Calculated properties

DFT (LDA) gives Hg₄TiGeSe₈ (C2) a hole effective mass (harmonic mean over directions) of 0.837 mₑ and a mixing enthalpy with respect to I-4 Hg₂GeSe₄ and I-4 Hg₂TiSe₄ of 0.024 meV/atom.
PET-MAD-S 1.6+D3(BJ) (machine-learned potential) gives an isolated sheet of Bi₂BrI₅ an E_f of -0.76 eV per atom.
DFT-HSE06 gives Cd₆MgHg₅S₆Te₆ (P31m) a calculated VBM–CBM gap of 0.27 eV.
PET-MAD-S 1.6 (machine-learned potential) predicts that the Va_Zr⁰ defect in ZrNbC₂ (R-3m) (28-atom cell, from the pure elements) has an E_form of 6.62 eV.
PET-OMat-S (machine-learned potential) predicts that MnFeSe2 (P-3m1) (remark: without LO-TO splitting) has a highest optical phonon frequency at Γ of 223 cm^-1.
DFT-r2SCAN predicts that CsK₃Cl₂I₂ (I4/mmm) has an atomic volume of 42.0 A^3/atom.
PBE+D3(BJ) gives a sheet of CdCl2 (P-4m2) (5 layers) (remark: doubtful: the cell may not be fully relaxed) an energy of cleavage of 0.19 J/m^2.
DFT-PBE gives the (110) face of half-Heusler NiMnSb (F-43m) (8.3 Å film) a density of electronic states g(E) within roughly 0.2 eV on either side of the Fermi level of 0.332 states/eV per atom and a maximum local spin moment of 3.742 μ_B.
DFT-PBE predicts that the Va_Ti⁰ defect (site 2 of 2) in KLaTi₂O₆ (Cm) (30-atom cell) has a calculated width of the largest electronic gap close to E_F of 1.699 eV and a calculated HOMO-LUMO energy gap ΔE_HL of 0.000 eV.
DFT-PBEsol gives the Va_N⁰ defect (site 5 of 8) in GeSi₂N₄ (Pm) (28-atom cell) (remark: doubtful) a total spin magnetic moment of the cell of 0.204 μ_B and a maximum local spin moment of 0.043 μ_B.
DFT (LDA) gives the (001) face of B1 NbC (17.7 Å film) a specific surface energy of 1.80 J/m^2. Measurements on NbC (Fm-3m) find a mean surface energy of 2.35 J/m².
DFT-PBEsol predicts that the (11-20) surface of rhombohedral Al4C3 (R-3m) (6.7 Å film) (remark: doubtful: it includes the strain energy of another functional's geometry) has a specific surface energy of 1.94 J/m^2.